Calculated properties

* LaMgSi2 (I41/amd, tetragonal): DFT-r2SCAN B_0 75 GPa
* Fe2ScSe4 (P-1, triclinic): DFT-r2SCAN magnetic moment 0.0 Bohr magnetons per atom
* TaMoB3 (Cmcm), (131) surface: DFT-r2SCAN electron work function 4.5 eV
* Mg11Cd4ZnTe16 (I-42m): HSEsol computed bandgap energy 2.6 eV
* Heusler Ni2TaAl: DFT-r2SCAN elongation of the Wulff shape 1, flatness of the Wulff construction 1, mean surface energy of the equilibrium morphology 2.262 J m⁻², formation energy at a particle size of 5 nm -0.239 eV/atom, sphericity of the equilibrium crystal shape 0.94
* Tb2TeS (P63/mmc): DFT-r2SCAN calculated density 7.93 g cm⁻³, density of states at the Fermi energy 0.222 per eV per atom
* Sr4PbAs4 (P-43n), (111) surface: r2SCAN+rVV10 (remark: may be polar) surface energy γ 0.8 J m⁻²
* Ag3AsS4 (Pmn21, orthorhombic): DFT-r2SCAN ε_elec from r2SCAN 7.56
* LaSnO (P4/nmm): DFT-r2SCAN shear elastic modulus 29 GPa, Young's modulus of elasticity 75 GPa
* ScZrFe4 (F-43m, cubic): DFT-r2SCAN largest site-resolved magnetic moment 2.51 μ_B, magnetization 0.92 T, absolute spin polarisation at the Fermi level 19 %, energy change from FM to the most stable non-FM ordering 177 meV per magnetic atom
* Bi6TeO12 (R-3, rhombohedral): r2SCAN+rVV10 E_form -1.3 eV/atom
* BaSrBiSbO6 (R3, rhombohedral), (0001) face: DFT-r2SCAN (remark: perhaps lowered by a distortion) surface energy γ 0.8 J m⁻²
* Sc5O7 (C2/m): DFT-r2SCAN shear elastic modulus 94 GPa, Young's modulus of elasticity 242 GPa
* α-Nb2C (Pnma, orthorhombic), (011) face: r2SCAN+rVV10 electron work function 3.9 eV
* Ra2ZrS4 (Pnma, orthorhombic): DFT-HSE06 computed bandgap energy 3.5 eV
* Rb2NaScBr6 (Fm-3m): r2SCAN+rVV10 magnetic moment 0.0 Bohr magnetons per atom
* Pb3O2Br2 (Pnma, orthorhombic): derived from HSE06, and from the study of self-trapping (r2SCAN+rVV10, with the carrier's self-interaction removed) computed band gap minus the self-trapped hole level depth 2.04 eV
* YSbSe3 (Pnma, orthorhombic), (100) face: r2SCAN+rVV10 surface energy γ 0.4 J m⁻²
* La2IrPd3Ge4 (P4mm, tetragonal): DFT-r2SCAN E_form -0.9 eV/atom
* CoMoC2O4N2H8 (P21/c, monoclinic): r2SCAN+rVV10 B_0 24 GPa
* Cd4TeSe3 (Pmm2, orthorhombic), Na-on-Cd substitution: the study of a defect (r2SCAN+rVV10, along one configuration coordinate) Huang–Rhys parameter S of the defect center 24.8, room-temperature linewidth of the acceptor emission band 0.31 eV
* LiCu7 (Fm-3m, cubic): DFT-r2SCAN mean atomic volume 11 Å3/atom
* Sc2BiTe (P63/mmc, hexagonal): r2SCAN+rVV10 E_form -1.1 eV/atom
* Nb4Cu3 (P6/mmm), (0001) surface: the study of adsorption in BEEF-vdW (on RPBE's structures) Bayesian error estimate for the OH adsorption energy (BEEF-vdW) 0.26 eV, BEEF-vdW ensemble uncertainty in the Cl adsorption energy 0.18 eV, BEEF-vdW ensemble uncertainty in the adsorption energy difference between Cl and OH 0.15 eV